First-principles data

amorphous phase of In-Ga-Zn-O with 2:1:2 cation stoichiometry, O atom (bonded to 1 In and 2 Zn; 2.72 Å from the defect) at interstitial H (charge -1; as a hydroxyl; nearest metals Zn at 2.6 Å, Zn at 2.7 Å, In at 2.7 Å, Ga at 3.0 Å and Zn at 3.2 Å)
functional: HSE06 on r²SCAN geometries
remark: such values missed their lab check; a learned potential made the glass; it may ionize in a larger cell; metals trap two of the electrons, and in HSE06 such forms are almost never as stable as charge +1; includes a lasting rearrangement of the glass
nuclear quadrupole coupling constant C_Q of ¹⁷O: 6.08 MHz

quartz (SiO2) [No. 154], S_O-O_i pair, charge +1, spin 1/2, about C1 symmetry, nucleus: Si with 4 O at 1.58 to 1.69 Å, 2.82 Å from the atom with the most spin
functional: PBEsol on HSE06 geometries
site spin magnetisation (Voronoi-cell integration): 0.003 electrons

WN [No. 221], interstitial Sn (Sn_i) diffusion
functional: optB86b-vdW on r²SCAN geometries
remark: not checked against measurements; a lower path may be missing
activation energy for migration in three dimensions: 5.32 eV
solution energy at the highest saddle point, relative to bulk Sn: 9.88 eV

W–O bond cleavage in WO2(OH)-OWO2OH (a cluster model of WO3) by H2O2 in aqueous solution with the reagent's O–O bond left intact, 3 additional explicit water molecules, 1 M etchant, pathway in which the metal first binds the incoming group
functional: ωB97M-V/SMD//B3LYP-D4
remark: this method missed its lab check; includes the metal's uptake of water; the metal may hold too few waters; forms with a further bridge, which can be much lower, were left out
electronic energy of INT3 with respect to the isolated reactants, target bond still intact and a new group other than water coordinated to the metal: -125.7 kJ mol⁻¹
ΔE_elec of hydrogen-transfer TS4 relative to infinitely separated reactants: -61.5 kJ mol⁻¹
electronic energy of the fourth intermediate relative to the separated reactants (with the bond whole and a new group other than water on the metal): -111.4 kJ/mol
ΔE_elec(separated reactants → TS5, W–O bond breaking): -85.4 kJ mol⁻¹
relative electronic energy of the product complex (separated reactants set to zero): -100.1 kJ mol⁻¹

Si2N2O, N knock-on, sinoite, lattice axes ordered c < b < a, site with 3 bonds to Si, 200-atom cell, 0 K, primary knock-on directed roughly 3° off one of its bonds, towards the atom at its other end, 3° from the nearest bond direction, 167° from the c axis, line passing 0.1 Å from the Si atom 1.7 Å ahead, single MD trajectory, recoil energy 74 eV
functional: RPBE on r²SCAN geometries
remark: not checked against measurements
trajectory maximum of E_pot − E_pot(perfect crystal): 51.80 eV

a free-standing (101) film of 6 cation layers cut from tetragonal (P42/nmc) ZrO2, indexed on a 3.6 × 3.6 × 5.2 Å cell, bare, doped with 1 Nb for Zr and 1 N for O per 45 Å² cell, dopants in the middle layers
functional: r²SCAN+rVV10
remark: not checked against measurements; the k-mesh can miss a band edge
IE (higher-E_vac face): 7.13 eV
ionisation energy on the lower-vacuum-level side: 7.06 eV
electron affinity of the surface with the higher vacuum level: 3.46 eV
electron affinity χ at the face with the lower vacuum level: 3.39 eV
calculated E_gap (counting any surface states): 3.67 eV

low-density a-InGaZnO4 model with ρ = 5.24 g·cm⁻³, O atom (bonded to 2 In and 1 Zn; 3.86 Å from the defect) at an O vacancy (charge +2; the missing O was bonded to 1 In, 1 Ga and 1 Zn; nearest metals Ga at 2.4 Å, In at 2.5 Å, Zn at 2.6 Å, Ga at 2.8 Å and Zn at 3.3 Å)
functional: r²SCAN
remark: not checked against measurements; a learned potential made the glass; without the cell's charged background, about 0.2 eV higher per unit of positive charge; with the core hole its sign may differ
O 1s binding energy shift in the initial-state approximation, relative to the O mean in the pristine film: -0.20 eV
O 1s binding energy shift without final-state effects, relative to the same atom in the absence of the defect: -0.03 eV

Si-terminated hexagonal MoSi2(10-11) with subsurface interstitial P, 1.4 P/nm², most stable site at depth ≤ 2.15 Å
functional: BEEF-vdW on rescaled rev-vdW-DF2 geometries
remark: the same calculation in rev-vdW-DF2 missed its lab check on pure metals; a host atom moved far off its site; metastable, as a structure with a displaced host atom lies over 1 eV lower
energy of absorption per P atom from PH3 gas with release of 3/2 H2 gas (negative if exothermic): 2.62 eV
ΔE vs. P(ads): 3.90 eV

o-HfO2 [No. 29], point defect Sc_Hf, charge +1, spin 1, about C1 symmetry, nucleus: Sc with 7 O at 2.08 to 2.28 Å, part of the defect, 2.15 Å from the atom with the most spin
functional: PBEsol on HSE06 geometries
remark: not checked against measurements; a lower, rearranged state exists; the electron may be partly the host's own; the sign means little, as η is near 1
e²qQ/h of ⁴⁵Sc: -12.8 MHz

In-Ga-O in the amorphous phase (In:Ga at. ratio 1:2), O atom (bonded to 1 In and 2 Ga; 3.14 Å from the defect) at an O vacancy holding two H (charge 0; as two H on metals; the missing O was bonded to 2 In and 1 Ga; nearest metals Ga at 1.9 Å, Ga at 2.7 Å, In at 2.9 Å, Ga at 3.2 Å and In at 3.3 Å)
functional: r²SCAN
remark: not checked against measurements; a learned potential made the glass; with the core hole its sign may differ
O 1s binding energy shift in the initial-state approximation, relative to the O mean in the pristine film: 0.37 eV
O 1s binding energy shift without final-state effects, relative to the same atom in the absence of the defect: -0.20 eV

ordered AlSb0.125As0.875 [No. 216], point defect Cu_i, atomically ordered alloy, each species in equilibrium with its pure elemental phase
functional: r²SCAN with HSE06 band edges
remark: a lower state may be missing; not checked against measurements
formation energy with the Fermi level at midgap: 1.24 eV
most stable charge state with the Fermi level at midgap: 1 e

amorphous In-Ga-Zn oxide (In:Ga:Zn = 1:3:6), O atom (bonded to 1 In, 1 Ga and 2 Zn at 1.86 to 2.27 Å), defect-free, quenched sample 6
functional: LAK on r²SCAN geometries
remark: such values missed their lab check; a learned potential made the glass
nuclear quadrupole coupling constant C_Q of ¹⁷O: 1.59 MHz